Calculated properties

A Ti–vacancy defect pair (Ti_Zr–V_O) in monoclinic ZrO2 (charge 0, spin 1, on the O site with 3 Zr at a mean 2.09 Å, about C1 symmetry, nucleus: O with 3 Zr at 2.06 to 2.12 Å, 3.67 Å from the atom with the most spin) was studied in HSE06 hybrid DFT, where its local p-channel spin population (PAW-sphere projection) equals 0.009 electrons.

An O atom (bonded to 1 In and 2 Ga; 2.83 Å from the defect) at an O vacancy (charge 0; the missing O was bonded to 3 Ga; nearest metals Ga at 1.4 Å, Ga at 1.7 Å, Ga at 2.4 Å, Ga at 3.5 Å and In at 3.6 Å) in amorphous In-Ga-Zn-O (In:Ga:Zn = 1:4:1) was studied in r2SCAN meta-GGA (remark: not checked against measurements; a learned potential made the glass; with the core hole its sign may differ), where its O 1s BE shift (initial state only) vs. mean O BE of the defect-free film equals -0.31 eV and its initial-state O 1s core-level shift (CLS) from the same atom's binding energy in the pristine structure equals -0.22 eV.

The band of the bend of OH bonded to Si (mixed with the motion of the slab's own bonds; Si-O stretch of OH bonded to Si; one mode per cell) at the reacting site before the step O-H* + SiMe3(OEt) → O-SiMe3* + EtOH on amorphous SiO2 with a surface OH density of 4.1 nm⁻² (1.5 nm² surface cell) was studied in DFT (PBEsol) (remark: not checked against measurements; one small patch, and a learned potential made the glass; less sure, as it couples to atoms that were held; rough, from few k-points), where its infrared intensity per cell, sum of the two in-plane polarizations equals 360 km/mol.

A Pt substitutional on Si in Ni3Si (space group Pm-3m, No. 221) was studied in RPBE on r2SCAN geometries (remark: not checked against measurements), where its solution energy of Pt relative to bulk Pt and bulk Si equals 2.39 eV.

Within TASK, interstitial C close to the interfaces between SiO2 and both polar basal faces of 4H-SiC (model 3) (3.6 Å into the 4H-SiC from interface 2, the C face, (000-1), of 4H-SiC against SiO2, bonded to 1 C + 3 Si at charge +2, bonded to 1 C + 3 Si at charge -2) (remark: one site in one model; shallow levels aren't counted; includes a wider rearrangement of the stack; its depth differs with its charge) is found to have a trap charge state in equilibrium with EF at Ev of 4H-SiC of 2 e and a most stable charge state when EF lies at the CBM of 4H-SiC of -2 e.

the reaction 8 AlH3(N(CH3)3)(g) + 1/2 [RuCl4]2(g) → RuAl6(s) + 2 AlHCl2(g) + 8 N(CH3)3(g) + 11 H2(g) was studied in ωB97M-V with measured sublimation enthalpies and rev-vdW-DF2's formation energy of the solid (remark: this method missed its lab check), where its reaction enthalpy ΔH at T = 298 K equals -6.97 eV.

The Na interstitial in alpha-SnO (space group P4/nmm, No. 129) was studied in DD-RSH-CAM + a hydrogenic model with r2SCAN's band mass (remark: an unsure finite-size correction; a lower state may be missing; the host's gap may be too wide; this method missed its lab check), where its (+1/0) thermodynamic transition level above the valence band edge equals 0.55 eV.

A Sn–vacancy defect pair (Sn_Ga–V_Ga) in monoclinic Ga2O3 (charge 0, spin 1, on the Ga site with 4 O at a mean 1.84 Å and the Ga site with 4 O at a mean 1.84 Å, about C2h symmetry, nucleus: Sn with 6 O at 2.03 to 2.06 Å, part of the defect, 3.68 Å from the atom with the most spin) was studied in HSE06 hybrid DFT (remark: the isotropic part lacks core polarization), where its Fermi contact term of the ¹¹⁹Sn hyperfine interaction equals 3.27 MHz and its anisotropic part (A∥ − a)/2 of the ¹¹⁹Sn hyperfine interaction equals -0.59 MHz.